Calculated properties

crystal  symmetry  functional  result
Cs2CdTe2  Ibam  PET-MAD-S 1.6 (machine-learned potential)  lowest optical phonon at the zone centre (negative if imaginary) 39.67 cm⁻¹
Sr$_2$TaNbF$_{14}$  #6  SevenNet-0+D3(BJ) (machine-learned potential)  elastic Debye temperature 327.1 K